Computed values

MgZr2, (10-11) thin film, thickness ~14 Å, In replacing the outermost Mg atoms / TM / workfunction 3.94 eV
Ba2Ag2NiO2Se2 (I4/mmm), Sb substituting for Se, 1 in 8 / r²SCAN+rVV10 (remark: doubtful: it includes the strain energy of another functional's geometry) / energy of substitution 1.96 eV
Ti3Nb2Al2C3 (R-3m, rhombohedral), neutral C vacancy (next to 3 Nb and 3 Ti), supercell size: 40 atoms, reference: pure elements / PET-MAD-S 1.6 (machine-learned potential) / defect formation energy 2.17 eV
Li4Zn2SiGeS8 (C2, monoclinic) / SevenNet-l3i5 (machine-learned potential) / bulk modulus B 42 GPa
Pd3AuTe8 (C2/m, monoclinic) / r²SCAN-L / density of states N(E) averaged over approximately EF ± 0.4 eV 0.505 states/eV per atom
InGa5P4As2 (Cm), Cd substituting for Ga (site 4 of 5), 1 in 15 / r²SCAN+SOC (remark: doubtful: it includes the strain energy of another functional's geometry) / energy of substitution 1.34 eV
(110)-oriented PbSn2SSe2 surface (I4/mmm, tetragonal), 14.8 Å slab / vdW-DF3-opt1 / E_vac − E_CBM 3.98 eV
Bi2Fe4SO8 (Pm), far pair / HSE06 (remark: not the ground state; doubtful: it includes the strain energy of another functional's geometry) / binding energy Eb of the defect pair (negative for attraction) -0.229 eV